DFT results

When the Sr5CaZn4(110) surface [P4/mmm, No. 123] (slab thickness = 10.9 Å) is calculated with HSE06 hybrid DFT (remark: doubtful: it includes the strain energy of another functional's geometry), the γ_surf is 0.5 J/m^2.